Formula, Symmetry, Theory, Remark, Energy of mixing from MgSc4Zr and CdSc4Zr in the P4/mmm structure [meV/atom]
CdMgSc8Zr2, #139, SCAN+rVV10, doubtful: it includes the strain energy of another functional's geometry, -12.27